O vacancy defect near the polar-face SiO<sub>2</sub>/4H-SiC interface, model no. 3, depth 0.8 Å in a-SiO<sub>2</sub> from interface 1, on Si-face 4H-SiC (0001); TASK (remark: one site in one model; one charge is only metastable; the carrier is trapped on other atoms nearby; the same calculation in HSE06 missed its lab check); E<sub>t</sub> − E<sub>v</sub> (0/-1), 4H-SiC 3.30 eV